bare molybdenum (110) substrate, loss peak (mostly the symmetric stretch of H bonded to Mo and Si; the higher in wavenumber of 2 such) in the infrared difference spectrum (after less before, reacting groups only, field normal to the surface, 20 cm-1 line width) of the step SiH2Cl* → SiH2* + Cl* (earlier: SiH2Cl2 dissociates at its bond to Cl), 1.1 nm² cell / r2SCAN+rVV10 (remark: not checked against measurements; the product may have lower forms) / IIR lost per cell (one line of equal height) 30 km/mol
(101)-oriented alpha-cristobalite SiO₂ with 4.9 Q3 Si-OH surface sites per nm², loss peak (mostly the O-H stretch of OH bonded to Al; the lower in wavenumber of 2 such) in the infrared difference spectrum (after less before, reacting groups only, field normal to the surface, 20 cm-1 line width) of the step Al-O-H* + HfCl4 → Al-O-HfCl3* + HCl (earlier: AlMe3 monomer binds at O-H and loses Me as CH4, then H2O replaces the grafted group's Me with OH, releasing CH4 (twice)), 1.6 nm² cell / r2SCAN+rVV10 (remark: not checked against measurements; the product may have lower forms) / IIR lost per cell (one line of equal height) 7.9 km/mol